DFT results

According to r2SCAN+U, Ag4Fe3O7 in R-3 has a formation enthalpy of -1.0 eV per atom.
According to HSE06, Rb2O2 in P-62m has a calculated bandgap of 3.7 eV.
According to r2SCAN, Ta2W in I4/mmm (spin-restricted) has a calculated bandgap of 0.0 eV.
According to r2SCAN+U+rVV10, ordered CoI0.5BrCl0.5 in P2221 has a magnetic moment of 0.0 μB per atom.